ordered CoIn0.2Al0.8(101) (space group P4/mmm), 11.1 Å film
functional: r2SCAN
surface energy: 2.17 J/m2

Pd2Ge(101) (space group I4/mmm), 13.3 Å film
functional: HSE06
remark: doubtful: it includes the strain energy of another functional's geometry
surface energy: 0.81 J/m2

Hf3Ti3GeSi2 (space group P-62m)
functional: HSE06
theoretical band gap: 0.00 eV

MgGa2Te4(101) (space group I-42m), 10.7 Å film
functional: HISS
theoretical smallest direct gap: 2.237 eV

CdGa6N2P5 (space group Imm2), close pair
functional: HSE06
remark: doubtful: the moment doesn't fit the electron count, so bands are partly filled on this k-mesh
theoretical gap between filled and empty levels: 0.000 eV
net spin moment of the cell: 0.667 μB
largest spin moment on one atom: 0.092 μB

TiTe4 (space group P4/mcc), (110) surface, 13.7 Å film
functional: mBEEF
density of states within about 0.2 eV of the Fermi level: 0.262 states/eV per atom

CaCoCuGe2 (space group I-4m2)
functional: HSEsol
remark: doubtful: the run may have ended in a false, metastable or unconverged electronic or spin state
density of states within about 0.4 eV of the Fermi level: 0.306 states/eV per atom
spin polarisation near the Fermi level: -6.29 %
largest spin moment on one atom: 1.776 μB

Ru5Rh (space group C2/m)
functional: HSE06
remark: doubtful: it includes the strain energy of another functional's geometry
formation energy: 0.01 eV/atom

Ru3CoNi2Al6 (space group Amm2), neutral Co-on-Al antisite (next to 6 Al, 4 Ni and 4 Ru), 24-atom cell
functional: r2SCAN
density of states within about 0.4 eV of the Fermi level: 0.462 states/eV per atom
spin polarisation near the Fermi level: -16.57 %
net spin moment of the cell: 3.947 μB
largest spin moment on one atom: 2.248 μB

Ga2Al5As4Sb3 (space group R3m)
functional: HSE12
theoretical widest gap near the Fermi level: 0.763 eV
theoretical gap between filled and empty levels: 0.763 eV

MgZr6Bi2 (space group P-62m), (10-10) surface, 6.7 Å film
functional: HSE06
theoretical band gap: 0.00 eV

Mg2HgZnTe4 (space group Pm), I substituting for Te (next to 1 Hg, 1 Mg and 2 Zn), 1 in 16
functional: r2SCAN
substitution energy: 0.73 eV

TaMo3 (space group P4/mmm), neutral vacant Mo site (next to 4 Mo and 4 Ta), 32-atom cell
functional: PBEsol
density of states within about 0.4 eV of the Fermi level: 0.635 states/eV per atom

IrRh8(001) (space group I4/mmm), 5.7 Å film
functional: PBEsol
theoretical band gap: 0.00 eV

W2Ga2Al7, (010) film, about 12 Å thick (on the ordered crystal's own axes), with Pb for the outermost Ga
functional: HSE06
work function: 3.89 eV

CaZn2AlSi, (100) film, about 12 Å thick ({100} on the underlying tetragonal axes), with Ba for the outermost Ca
functional: r2SCAN
remark: doubtful
density of states within about 0.2 eV of the Fermi level: 0.326 states/eV per atom

ordered Ga0.875Al0.125As (space group Cmm2), C-for-As substitution (site 1 of 4), 1 in 16
functional: r2SCAN+rVV10
remark: doubtful
substitution energy: 2.53 eV

Fe5CoNi4(110) (space group P4/mmm), 5.2 Å film
functional: PBEsol
remark: doubtful
spin polarisation near the Fermi level: -69.66 %

TaPt2 (space group Immm)
functional: PBEsol
lowest optical phonon at the zone centre (negative if imaginary): 109.4 cm⁻¹

ordered HfTaSe3.5Te0.5 (space group Pm)
functional: r2SCAN-L
density of states within about 0.4 eV of the Fermi level: 0.376 states/eV per atom

RbUAuTe3(110) (space group Cmcm), 8.3 Å film
functional: r2SCAN
remark: doubtful: it includes the strain energy of another functional's geometry
surface energy: 0.39 J/m2

Ca4YSe5(110) (space group I4/mmm), 11.6 Å film
functional: rev-vdW-DF2
remark: doubtful: it includes the strain energy of another functional's geometry
surface energy: 0.58 J/m2

Nb3Co8Pt (space group P3m1), Hf-for-Nb substitution (next to 12 Co, 1 Nb and 3 Pt), 1 in 9
functional: PBEsol
remark: not the ground state
substitution energy: -0.65 eV

Hg2ZnO3(100) (space group Cmc21), 10.5 Å film
functional: HSE06
theoretical smallest direct gap: 1.453 eV

Pd6Au2Ag (space group C2/m)
functional: SevenNet-l3i5 (machine-learned potential)
lowest optical phonon at the zone centre (negative if imaginary): 62.66 cm⁻¹

Pd8AuZn2(001) (space group C2/m), 17.8 Å film
functional: HSE12
theoretical band gap: 0.00 eV

Ca5PdAg4(110) (space group P4/mmm), 10.2 Å film
functional: MVS
density of states within about 0.2 eV of the Fermi level: 0.551 states/eV per atom

Pb7S3Se3Te (space group Cm), Na-for-Pb substitution (site 2 of 7), 1 in 21
functional: r2SCAN+rVV10
substitution energy: -0.63 eV

La4As2TeS (space group Imma)
functional: HISS
density of states within about 0.4 eV of the Fermi level: 0.320 states/eV per atom

MoPt2 (space group Immm)
functional: r2SCAN
density of states within about 0.2 eV of the Fermi level: 0.602 states/eV per atom
mean Fermi velocity: 5.391 10⁵ m/s

In2Al (space group C2/c), (001) surface, 11.1 Å film
functional: HSE06
remark: doubtful
density of states within about 0.2 eV of the Fermi level: 0.419 states/eV per atom

Sr2Bi3 (space group Immm)
functional: HSE12s
theoretical band gap: 0.00 eV